rhombohedral Co3NiSi4 (cobalt nickel silicide) (#146), Cu-for-Ni substitution, 1/4 substitution by r2SCAN => electronic DOS in a window of about ±0.4 eV centered on the Fermi energy 0.346 states/eV per atom
tetragonal Sr2TiMnO6 (strontium titanium manganese oxide) (#123), vanadium-for-Ti substitution, 1/4 substitution by PBEsol (remark: not the ground state) => electronic DOS in a window of about ±0.4 eV centered on the Fermi energy 0.073 states/eV per atom, spin polarisation in the vicinity of the Fermi level 53.57 %, M_tot per cell 13 μB, highest spin magnetic moment among all atomic sites 2.535 μB
rhombohedral Al2CS (#160), P-for-S substitution, doped with 25% phosphorus by LDA => electronic DOS in a window of about ±0.4 eV centered on the Fermi energy 0.192 states/eV per atom
WMoCuAl5 (P4/mmm), neutral W vacancy, 32-atom cell by PBEsol => electronic DOS in a window of about ±0.4 eV centered on the Fermi energy 0.261 states/eV per atom
Mo4S2Se3Te3 (Pm) by PBE => electronic DOS in a window of about ±0.4 eV centered on the Fermi energy 0.355 states/eV per atom
trigonal HfZrTiN3 (hafnium zirconium titanium nitride) (#156), F-for-N substitution (site 4 of 6), doped with 5.56% fluorine by PBE => electronic DOS in a window of about ±0.4 eV centered on the Fermi energy 0.355 states/eV per atom
HfRu (R-3m) by r2SCAN => electronic DOS in a window of about ±0.4 eV centered on the Fermi energy 0.214 states/eV per atom
rhombohedral TiBiFe2O6 (titanium bismuth iron oxide) (#146) by PBEsol (remark: not the ground state; doubtful) => electronic DOS in a window of about ±0.4 eV centered on the Fermi energy 0.467 states/eV per atom, spin polarisation in the vicinity of the Fermi level -80.90 %
trigonal MoP (molybdenum phosphide) (#156), neutral missing Mo atom, 36-atom host supercell by r²SCAN+rVV10 => electronic DOS in a window of about ±0.4 eV centered on the Fermi energy 0.378 states/eV per atom
rhombohedral InSbTe3 (#160) by r²SCAN+D3(BJ) (remark: doubtful) => electronic DOS in a window of about ±0.4 eV centered on the Fermi energy 0.191 states/eV per atom
hexagonal TaNb2N3 (tantalum niobium nitride) (#187), neutral Nb on the Ta site, 24-atom host supercell by LDA => electronic DOS in a window of about ±0.4 eV centered on the Fermi energy 0.118 states/eV per atom
tetragonal Y3Si2F (#115), neutral missing Si atom, 24-atom host supercell by PBEsol => electronic DOS in a window of about ±0.4 eV centered on the Fermi energy 0.739 states/eV per atom
tetragonal WSi2, (001) biaxial strain, ε_∥ = -2.4% by PBEsol => electronic DOS in a window of about ±0.4 eV centered on the Fermi energy 0.150 states/eV per atom
hexagonal Nb3AlC2 (niobium aluminum carbide) (#194), neutral missing Nb atom (3-fold site), 48-atom host supercell by r²SCAN+D3(BJ) => electronic DOS in a window of about ±0.4 eV centered on the Fermi energy 0.277 states/eV per atom
A15 IrTi3 by PBE => electronic DOS in a window of about ±0.4 eV centered on the Fermi energy 1.268 states/eV per atom
monoclinic VNbTaC2N (#6) by SCAN => electronic DOS in a window of about ±0.4 eV centered on the Fermi energy 0.434 states/eV per atom
A15 AlNb3 (#223), Zn-for-Al substitution, 1/8 substitution by r2SCAN => electronic DOS in a window of about ±0.4 eV centered on the Fermi energy 1.167 states/eV per atom
In2SbBi, Sn-for-Bi substitution (site 2 of 3) in a sheet, 1/6 substitution by LDA (remark: doubtful) => electronic DOS in a window of about ±0.4 eV centered on the Fermi energy 0.357 states/eV per atom
hexagonal W2MoN3 (tungsten molybdenum nitride) (#187), neutral missing Mo atom, 24-atom supercell at +2% (0001) epitaxial strain by PBEsol => electronic DOS in a window of about ±0.4 eV centered on the Fermi energy 0.459 states/eV per atom
orthorhombic CoNi3Si8 (cobalt nickel silicide) (#47), neutral C in an interstitial position, 24-atom host supercell by PBEsol => electronic DOS in a window of about ±0.4 eV centered on the Fermi energy 0.233 states/eV per atom
ZrTaSiGe (Pmmm) by r2SCAN => electronic DOS in a window of about ±0.4 eV centered on the Fermi energy 0.463 states/eV per atom
CuZr2Sb3 (P-4m2), neutral Sb vacancy (5-fold site), 24-atom cell by PBE => electronic DOS in a window of about ±0.4 eV centered on the Fermi energy 0.637 states/eV per atom
Ti2CN (C2/m), O substituting for N, 12.5% O by vdW-DF2 => electronic DOS in a window of about ±0.4 eV centered on the Fermi energy 0.338 states/eV per atom
hexagonal ordered Sn0.25Ge0.75 (#186), neutral missing Ge atom (next to 1 Ge and 3 Sn), 32-atom host supercell by rSCAN => electronic DOS in a window of about ±0.4 eV centered on the Fermi energy 0.199 states/eV per atom